| crystal | system | method | remark | result |
|---|---|---|---|---|
| InGaZnO₄ (amorphous) | Ga atom (bonded to 4 O at 1.81 to 1.88 Å), quenched structure 4, no defects | HSE06 on r²SCAN geometries | such values missed their lab check; a learned potential made the glass; the sign means little, as η is near 1 | nuclear quadrupole coupling constant C_Q of ⁷¹Ga 16.5 MHz |
| amorphous In-Ga-Zn oxide (In:Ga:Zn = 1:3:2) | Ga atom (neighbours O at 1.84, 1.84 and 1.84 Å; H at 1.64 Å; nearest metal Zn at 2.97 Å; 1.64 Å from the defect) at an O vacancy holding two H (charge 0; as two H on metals; the missing O was bonded to 2 In, 1 Ga and 1 Zn; nearest metals In at 1.6 Å, Ga at 1.8 Å, Zn at 2.7 Å, In at 3.3 Å and Ga at 3.8 Å) | HSE06 on r²SCAN geometries | such values missed their lab check; a learned potential made the glass; the structure isn't a minimum in HSE06; includes a lasting rearrangement of the glass | nuclear quadrupole coupling constant C_Q of ⁷¹Ga 12.9 MHz; quadrupolar asymmetry parameter η_Q 0.34 |
| amorphous Ga2O3 | Ga atom (bonded to 6 O at 1.89 to 2.23 Å), defect-free, quenched sample 2 | HSE06 on r²SCAN geometries | such values missed their lab check; a learned potential made the glass | nuclear quadrupole coupling constant C_Q of ⁷¹Ga 17.6 MHz |
| In-Ga-Zn oxide (amorphous, 1:4:1 metal atomic ratio) | Ga atom (bonded to 4 O; 3.55 Å from the defect) at an O vacancy (charge +2; the missing O was bonded to 1 In and 2 Ga; nearest metals Ga at 1.7 Å, Ga at 2.1 Å, In at 2.8 Å, Zn at 3.0 Å and Ga at 3.4 Å) | r2SCAN meta-GGA | such values missed their lab check; a learned potential made the glass | nuclear quadrupole coupling constant C_Q of ⁷¹Ga 34.4 MHz; quadrupolar asymmetry parameter η_Q 0.05 |